cubic tantalum in Im$\bar{3}$m, tantalum-vacancy-assisted migration of tantalum-site chromium, path: the lowest for long-range travel | r²SCAN (remark: the same calculation in PBEsol missed its lab check) | lowest principal value of the saddle's elastic dipole less the ground state's orientation average (positive if it expands the crystal): 4.8 eV | middle principal value of the saddle's elastic dipole less the ground state's orientation average (positive if it expands the crystal): 6.3 eV | highest principal value of the saddle's elastic dipole less the ground state's orientation average (positive if it expands the crystal): 6.3 eV
ZrSiO4 in I41/amd, He migration by the interstitial mechanism, path: the lowest for long-range travel along one line, charge 0 | GGA-PBEsol (remark: not checked against measurements) | lowest principal value of the saddle's elastic dipole less the ground state's orientation average (positive if it expands the crystal): -0.9 eV | middle principal value of the saddle's elastic dipole less the ground state's orientation average (positive if it expands the crystal): -0.2 eV | highest principal value of the saddle's elastic dipole less the ground state's orientation average (positive if it expands the crystal): 2.0 eV
alpha-alumina in R$\bar{3}$c, manganese diffusing interstitially, path: the lowest for long-range travel within one plane, charge +1 | GGA-PBEsol (remark: a change of spin could lower the barrier; a rival form or path lies close; the supercell may bias an open shell's anisotropy; not checked against measurements) | lowest principal value of the saddle's elastic dipole less the ground state's orientation average (positive if it expands the crystal): 6.3 eV | middle principal value of the saddle's elastic dipole less the ground state's orientation average (positive if it expands the crystal): 14.8 eV | highest principal value of the saddle's elastic dipole less the ground state's orientation average (positive if it expands the crystal): 19.4 eV
CuAu-type In$_{0.5}$Ga$_{0.5}$As, bromine diffusing interstitially, an ordered alloy, path: the lowest for long-range travel within one plane, charge -1 | GGA-PBEsol (remark: not checked against measurements) | lowest principal value of the saddle's elastic dipole less the ground state's orientation average (positive if it expands the crystal): -2.6 eV | middle principal value of the saddle's elastic dipole less the ground state's orientation average (positive if it expands the crystal): 0.9 eV | highest principal value of the saddle's elastic dipole less the ground state's orientation average (positive if it expands the crystal): 11.3 eV